Calculated properties

formula; functional; remark; result
orthorhombic CaZrO₃ (100) on top of orthorhombic Sc₂Se₃ (001); r2SCAN+rVV10 with HSE06 band edges; -; "valence band offset (CaZrO₃ relative to Sc₂Se₃) -2.37 eV; conduction band offset (CaZrO₃ relative to Sc₂Se₃) 2.01 eV"
B1 KF (100) on top of rhombohedral RbTbS₂ (101̄4); r2SCAN+rVV10 with HSE06 band edges; 4f levels left out; "valence band offset (KF relative to RbTbS₂) -4.23 eV; conduction band offset (KF relative to RbTbS₂) 1.05 eV"